With HSE06 hybrid DFT, we obtain for K8Zn4Ge4O15(O2) in P21, #4 a calculated electronic band gap of 4.6 eV.